InGaZnO4 (amorphous, low density, 5.53 g/cm³), O atom (bonded to 2 In, 1 Ga and 1 Zn; 2.98 Å from the defect) at an O vacancy holding two H (charge 0; as two H on metals; the missing O was bonded to 2 In and 2 Zn; nearest metals In at 2.0 Å, Zn at 2.2 Å, In at 2.3 Å, Zn at 2.5 Å and Zn at 3.5 Å) by LAK on r2SCAN geometries (remark: such values missed their lab check; a learned potential made the glass) → ¹⁷O quadrupole coupling constant (C_Q) -2.36 MHz